Simulation summary

1. orthorhombic Ti4AgIn (Cmmm): r²SCAN E_form -0.14 eV per atom
2. monoclinic Zn2Sn2As3N (C2): r²SCAN E_form -0.13 eV per atom